First-principles data

* alpha-cristobalite SiO2(101) with mixed OSiMe3/OH termination (2.4 and 2.4 groups/nm², respectively), band of the Si-O stretch of OH bonded to Si (one mode per cell) at the reacting site after the step O-H* + HfCl4 → O-HfCl3* + HCl, 1.6 nm² surface cell: r²SCAN+rVV10 (remark: one of several forms of this termination; the product may have lower forms) average interatomic distance in the bonds that stretch 1.618 Å, Cartesian interatomic force constant along the bond 28.3 eV/Å²